Calculated properties

Within DFT-HSE06, a substitutional cobalt impurity in c-Si (charge-state-specific ground-state geometry) is found to have a change in defect formation energy at -1.5% volumetric strain under hydrostatic deformation, charge state -1, Fermi level at the VBM of -21 meV, a change in defect formation energy at +1.5% volumetric strain under hydrostatic deformation, charge state -1, Fermi level at the VBM of 14 meV, a change in defect formation energy at -2% biaxial strain in the (001) plane, most favorable orientation, charge state -1, Fermi level at the VBM of -258 meV, a change in defect formation energy at +2% biaxial strain in the (001) plane, most favorable orientation, charge state -1, Fermi level at the VBM of -322 meV, a change in defect formation energy at -1% strain under uniaxial stress along [110] for charge state -1, most favorable orientation, Fermi level at the VBM of -144 meV and a change in defect formation energy at +1% strain under uniaxial stress along [110] for charge state -1, most favorable orientation, Fermi level at the VBM of -74 meV.